Formula	System	Method	Remark	Result
gaseous YH(vinyl)2	name: hydridodivinylyttrium	G0W0@ωB97X-D3(BJ)//ωB97X-D3(BJ)	not checked against measurements	EB of occupied level 7 (numbered from the HOMO, degenerate levels grouped) 18.8 eV; EB of occupied level 8 (numbered from the HOMO, degenerate levels grouped) 24.0 eV; EB of occupied level 9 (numbered from the HOMO, degenerate levels grouped) 31.9 eV; EB of occupied level 10 (numbered from the HOMO, degenerate levels grouped) 32.6 eV
(Si, Ce)-codoped t-ZrO2 (P42/nmc) with dopants on 6.25% and 6.25% of cation sites, respectively	stress-free, one quasi-random Zr28Si2Ce2O64 cell	HSE06 on r²SCAN+rVV10 geometries	the same calculation in r2SCAN+rVV10 missed its lab check	relative energy (polar Pca2_1 phase = 0) -94.0 meV per formula unit